Simulation summary

According to r2SCAN+U, BiMnO4 in I41md has an on-site magnetic moment m_Mn of 3.37 Bohr magnetons.

At the DFT (r2SCAN) level, Ni2TaGa in Fm-3m shows a plasma frequency ωp of 4.18 eV, a √⟨v_F²⟩ of 4.30 ×10⁵ m/s and a ρ0λ product of 12.3 ×10⁻¹⁶ Ω m².

According to DFT (r2SCAN), cubic La₅Ru₃In₂ in I2₁3, no. 199 has a mean Bader charge on lanthanum atoms of 1.12 e, a mean Bader charge on ruthenium atoms of -1.55 e and a mean Bader charge on indium atoms of -0.46 e.

At the DFT (r2SCAN) level, tetragonal LiSc₃Ru₂ in P4/mmm, no. 123 shows a reflectance at 450 nm of 43 %, a reflectance at 550 nm of 45 %, a reflectance at 633 nm of 51 % and a reflectance at 650 nm of 51 %.

According to DFT (r2SCAN), tetragonal Ba₂Pt₄ZnGe₃ in P4̄m2, no. 115 has a DOS at EF of 0.56 per eV per atom.

According to DFT (r2SCAN), orthorhombic Sc₃Hf₃FeTe₂ in Amm2, no. 38 has a mean Bader charge on scandium atoms of 1.34 e, a mean Bader charge on hafnium atoms of 0.59 e, a mean Bader charge on iron atoms of -2.32 e and a mean Bader charge on tellurium atoms of -1.73 e.

According to DFT (r2SCAN), Ag2AuSn4 in C2/m has a minimum gold–tin bond distance d_min of 2.80 angstrom and an Ag–Ag nearest-neighbor distance of 2.85 angstrom.

According to DFT (r2SCAN), orthorhombic Y₂NiIrIn₄ in Amm2, no. 38 has a second-order elastic constant C11 of 124 GPa, a second-order elastic constant C12 of 95.2 GPa, a second-order elastic constant C13 of 68.7 GPa, a second-order elastic constant C22 of 145 GPa, a second-order elastic constant C23 of 69.6 GPa and a second-order elastic constant C33 of 139 GPa.

According to DFT (r2SCAN), cubic Nb₆PtAg in Pm3̄, no. 200 has a theoretical E_gap of 0.00 eV.

According to DFT (r2SCAN), monoclinic La₂Y₃Pd₂ in C2/m, no. 12 has a second-order elastic constant C11 of 78.0 GPa, a second-order elastic constant C12 of 32.5 GPa, a second-order elastic constant C13 of 38.4 GPa, a second-order elastic constant C22 of 74.7 GPa, a second-order elastic constant C23 of 33.2 GPa and a second-order elastic constant C33 of 68.3 GPa.

At the DFT (r2SCAN) level, W2AlB in P63/mmc shows a spectral position of the reflectivity minimum of 480 nm and a reflectivity at the dip wavelength of 40 %.

According to DFT (r2SCAN), tetragonal La₂IrPdCu in P4/nmm, no. 129 has a lanthanum 5d occupation number per atom of 2.1, a lanthanum 5d band centre (filled states only, Fermi level at zero) of -2.40 eV, a lanthanum 4f occupation number per atom of 0.2, a lanthanum 4f band centre (filled states only, Fermi level at zero) of -1.93 eV, an iridium 5d occupation number per atom of 8.1 and an iridium 5d band centre (filled states only, Fermi level at zero) of -2.19 eV.

According to DFT (r2SCAN), cubic TiCoRhAl in F4̄3m, no. 216 has a log-log slope of magnetic moment versus volume of 1.35 and a bulk modulus −V(∂P/∂V) of 191 GPa.

According to DFT (r2SCAN), orthorhombic TaCo₂B₂ in Cmc2₁, no. 36 has a mean Bader charge on tantalum atoms of 1.67 e, a mean Bader charge on cobalt atoms of -0.20 e and a mean Bader charge on boron atoms of -0.64 e.

At the DFT (r2SCAN) level, triclinic Ba₃WO₆ in P1̄, no. 2 shows a band gap pressure coefficient of 11.5 meV/GPa, a theoretical bandgap volume deformation potential αV of -0.94 eV, a theoretical dE_g^dir/d ln V of -1.55 eV and a bulk modulus −V(∂P/∂V) of 81.4 GPa.

According to r2SCAN+U, monoclinic Cu₃TiO₄ in P2/m, no. 10 has an electron band mass of 3.10 mₑ.